Simulation summary

Within harmonic transition-state theory on RPBE//rev-vdW-DF2, the reaction Mo(HN(CH3)2)(NH)* → Mo(NH)* + HN(CH3)2* on Mo/N-terminated β-Mo2N(001) (remark: the program warned about an electronic state) is found to have a log10 of the site-normalized backward rate constant in s⁻¹ at unit coverages, 300 °C of 5.6.
A Zn atom (bonded to 4 O; 2.90 Å from the defect) at an O vacancy (charge +2; the missing O was bonded to 1 In and 2 Ga; nearest metals Ga at 1.9 Å, Ga at 2.2 Å, In at 2.3 Å, Zn at 2.8 Å and Zn at 2.9 Å) in amorphous InGaZnO4 (a-InGaZnO4) was studied in r²SCAN (remark: not checked against measurements; a learned potential made the glass; without the cell's charged background, about 0.2 eV higher per unit of positive charge; with the core hole its sign may differ), where its initial-state ΔBE(Zn 1s) vs. the Zn mean in the defect-free film equals 0.34 eV and its Zn 1s binding energy shift in the initial-state approximation, relative to the same atom without the defect equals 0.29 eV.
Within PBEsol on rescaled r2SCAN geometries, a free-standing 0.49 nm diameter [110] nanowire of CuAl2 (space group I4/mcm) (11 atoms per repeat, as Al7Cu4, 300 K, current along the wire) (remark: not checked against measurements; partly reconstructed from the ideal cut) is found to have a Sharvin conductance of 2.27 G₀, an area-normalized ballistic conductance of 0.941 ×10¹⁵ S/m², a bulk-normalized ballistic conductance per area of 1.05 and a conductivity ratio σ/σ_bulk assuming equal, constant relaxation times of 0.654.
Within r2SCAN + dilute-defect thermodynamics, Al5W (space group P6322) (0.2 at.% excess W) (remark: this method missed its lab check on diffusion in compounds) is found to have an effective activation energy for Al-vacancy-mediated diffusion in the basal plane at 300 °C (formation + migration) of 1.78 eV, a total effective activation energy Q for diffusion perpendicular to the c axis by the Al antisite/vacancy defect pair at 300 °C, sum of formation and migration terms of 11.16 eV and a basal-plane apparent activation energy for diffusion by the Al interstitial mechanism at 300 °C, formation plus migration of 5.28 eV.
Within r²SCAN, Si3N4 (space group P63/m) (β-Si3N4 structure, equibiaxial tensile strain in the (10-10) plane, out-of-plane lattice relaxed) is found to have a relative volume change at 0.8% biaxial strain of 1.0 %, a relative volume change at 2% biaxial strain of 2.6 %, a relative volume change at 4% biaxial strain of 5.1 %, a relative volume change at 6% biaxial strain of 7.6 %, a relative volume change at 8% biaxial strain of 10.1 % and a relative volume change at 10% biaxial strain of 12.5 %.
Within transition-state theory on r2SCAN+rVV10, (cyclopentadienyl)tris(dimethylamido)hafnium adsorbed on a full inhibitor layer of 1-hexyne (bound by BuCCH → C6H9* + ½ H2; 6.1 per nm²), less one molecule per cell, on bare Cu(111) (1.48 nm² cell) (remark: not checked against measurements; with estimated vibrations) is found to have a log10(k_des/s⁻¹) for molecular desorption at 150 °C of 12.6.
the reaction SiCl2N(CH3)2* → N(CH3)2* + SiCl2* on Si-terminated C54-TiSi2(111) was studied in optB88-vdW//rev-vdW-DF2 (remark: not checked against measurements), where its energy of reaction with all species adsorbed separately equals 0.44 eV.
Within HSE06 on r2SCAN geometries, a Zn atom (bonded to 4 O at 1.91 to 2.04 Å) in amorphous oxide of In and Zn in the atomic ratio 1:3 (quenched structure 4, no defects) (remark: such values missed their lab check; a learned potential made the glass) is found to have a ⁶⁷Zn quadrupolar coupling constant C_Q of -15.4 MHz.